Within scalar-relativistic r2SCAN, the In + W system (two neutral atoms in free space) (lowest electronic state found, classical scattering by the repulsive part of the potential, In striking W at rest, by laboratory energy) (remark: not checked against measurements) is found to have a −(1/N)(dE/dx)_n at E = 162 eV of 423 eV Å², a −(1/N)(dE/dx)_n at E = 487 eV of 816 eV Å², a −(1/N)(dE/dx)_n at E = 1625 eV of 1570 eV Å² and a −(1/N)(dE/dx)_n at E = 4874 eV of 2660 eV Å².